Calculated properties

- otherwise H-saturated Si(001)-2×1 with one Ge surface layer, those unreacted Ge-H bonds that were held in place (14 per cell) around the step SiH2* → Si* + H2(g) (bridging the two atoms of one dimer (Ge and Ge)), 2.4 nm² supercell: finite-field PBEsol (remark: not checked against measurements; each bond is taken as a local mode) pre-reaction IR intensity summed over their stretching modes, with the field perpendicular to the surface 239 km/mol
- amorphous SiO₂ slab bearing 4.1 OH per square nanometer of surface, those unreacted O-H bonds that were held in place (4 per cell) around the step O-H* + Si2Cl6 → O-Si(SiCl3)Cl2* + HCl (SiCl3 = trichlorosilyl), 1.5 nm² supercell: finite-field PBEsol (remark: not checked against measurements; one small patch, and a learned potential made the glass; the product may have lower forms; each bond is taken as a local mode) post-reaction IR intensity summed over their stretching modes, with the field perpendicular to the surface 39 km/mol